## amorphous InGaZnO4, O atom (bonded to 2 Ga and 1 Zn; 2.60 Å from the defect) at an O vacancy holding one H (charge -1; as H on metal; the missing O was bonded to 1 In, 2 Ga and 1 Zn; nearest metals Ga at 1.8 Å, Ga at 2.1 Å, In at 2.3 Å, Zn at 2.4 Å and In at 3.7 Å)
HSE06 on r2SCAN geometries results
remark: such values missed their lab check; a learned potential made the glass; metals trap two of the electrons, and in HSE06 such forms are almost never as stable as charge +1
¹⁷O quadrupolar coupling constant C_Q: 5.81 MHz